DFT results

Within HSE06 hybrid DFT, rhodium substituting for carbon in 4H-SiC (polytype 4H, site C(k), defect charge -1, Rh off-site after relaxation) (remark: from a small supercell, whose images affect the defect strongly) is found to have an on-site force constant of Rh along the softest direction of 19.6 eV/Å², an on-site IFC of Rh (intermediate axis) of 20.2 eV/Å² and an on-site spring constant k_max of rhodium in the direction of greatest stiffness of 28.5 eV/Å².